La2IrIn8 (space group P4/mmm, no. 123), neutral indium interstitial, 33-atom cell / SOGGA / D(E) averaged from about 0.4 eV below to about 0.4 eV above E_F: 0.424 states/eV per atom
K2RuF2Cl4 (space group C2/m), Rb substituting for K, 1 in 8 / DFT (PBEsol) / computed largest E_g near the Fermi energy: 1.020 eV / computed E_gap (HOMO-LUMO): 0.150 eV
AuSnBi (space group F-43m, no. 216) / r2SCAN meta-GGA / unit cell dimension a: 6.883 angstrom
IrNi3CuAl5(110) (space group P4mm, no. 99), 8.2 Å film / HSE06 hybrid DFT / WF: 4.86 eV
Ca6ZrSe8 (space group Fm-3m, no. 225), neutral calcium interstitial, 30-atom cell, from the pure elements / DFT-LDA (remark: doubtful: it includes the strain energy of another functional's geometry) / energy of formation: -2.03 eV
Sc4RuCo (space group I422), (100) surface, 15.6 Å film / r2SCAN+rVV10 / D(E) averaged from about 0.2 eV below to about 0.2 eV above E_F: 0.814 states/eV per atom
TaNi5(100) (space group C2/m, no. 12), 15.2 Å film / HSE06 hybrid DFT (remark: doubtful: it includes the strain energy of another functional's geometry) / surface energy: 2.35 J/m2
ScMoO4F (space group C2/m), (110) surface, 10.5 Å film / HSE06 hybrid DFT / valence band maximum below the vacuum level: 9.85 eV
WN (space group P63mc, no. 186), indium dopant on a tungsten site (site 2 of 2), 1 in 16 / DFT (PBEsol) / substitution energy: 3.46 eV
SnGeO4 (space group Pmmm, no. 47) / SCAN (remark: doubtful: it includes the strain energy of another functional's geometry) / ΔH_f: -1.81 eV/atom
Zr2Sn (space group P63/mmc, no. 194) / PET-OMat-S (machine-learned potential) / polycrystalline shear modulus in the Voigt-Reuss-Hill approximation: 49.68 GPa / E_VRH: 128.0 GPa / C11: 173.6 GPa / C12: 84.72 GPa / C13: 46.07 GPa / C33: 207.4 GPa
Nb5Se4 (space group I4/m), Hf substituting for Nb (12-fold site), 1 in 15 / r2SCAN meta-GGA / substitution energy: -0.14 eV
Sr2PtZn7 (space group P-4m2, no. 115), neutral platinum-on-zinc antisite defect (site 1 of 5), 30-atom cell / r2SCAN meta-GGA / D(E) averaged from about 0.4 eV below to about 0.4 eV above E_F: 0.424 states/eV per atom
YH2Cl(11-20) (space group P6/mmm, no. 191), 15.2 Å film / SCAN / valence band maximum below the vacuum level: 4.80 eV
Sr3Pd8Au (space group C2/m, no. 12) / HSE06 hybrid DFT / D(E) averaged from about 0.4 eV below to about 0.4 eV above E_F: 0.386 states/eV per atom
BaN6(010) (space group P21/m, no. 11), 4.3 Å film / HISS / valence band maximum below the vacuum level: 6.90 eV